Calculated properties

At the r2SCAN ΔSCF on r2SCAN+rVV10 geometries level, a surface Hf atom (bonded to 6 O and H; 1.6 Å below the adsorbate-free surface's top heavy atom; one of 2 alike) beside intact adsorbed BH3 on hydroxylated monoclinic HfO2(-111), with 2.3 terminal OH and 2.3 bridging OH per nm² (coverage 0.76 per nm²) (remark: its lab check passed, but had no case like this; less sure for a transition metal in a compound) shows a Hf 4f7/2 core-level shift with respect to the substrate line of 0.25 eV, a Hf 4f7/2 CLS in the initial-state approximation, relative to the substrate peak of 0.16 eV and a final-state (screening) contribution to the Hf 4f7/2 binding energy shift from the substrate line of 0.09 eV.